transition-state theory on r²SCAN+rVV10 run on clean TiN(100), reaction [C4H10N]* + MoCl5 → Cl* + [C4H10N]MoCl4 at a full inhibitor layer of butylamine (bound by BuNH2 → C4H10N* + ½ H2; 5.6 per nm²), 1.78 nm² slab cell, gas phase at 10 Pa (remark: not checked against measurements; from a constrained structure, not a true saddle; in the adsorbed product the ligand only bridges to the surface; the top may be a constrained point on the way into the layer; with estimated vibrations) finished: log k_b (base 10, backward reaction, s⁻¹) at 400 °C = 8.0
transition-state theory on optB88-vdW//r²SCAN+rVV10 run on bare Ru(0001), reaction Hf(MeCp)2Me(OMe) → C14H19HfO* + H* (by C-H scission; Hf(MeCp)2Me(OMe) = methoxo(methyl)bis(methylcyclopentadienyl)hafnium) at a full inhibitor layer of 3-hexyne (bound by hexyne → C6H9* + ½ H2; 3.2 per nm²), 1.57 nm² cell, gas at 10 Pa (remark: not checked against measurements; a product has no bond to the surface, and might desorb; with estimated vibrations) finished: log k_b (base 10, backward reaction, s⁻¹) at 250 °C = 4.3